Computed values

Calculations on an ordered monolayer of the amine C18H39N (R-NH2 → RNH2*, R = octadecyl) on bare Ni(111) surface (4.81 molecules per nm², 1 per cell) with optB88-vdW on rev-vdW-DF2 geometries (remark: not checked against measurements) yield a reaction energy per molecule (from the uncoated surface and the gas, negative if favourable) of -2.88 eV.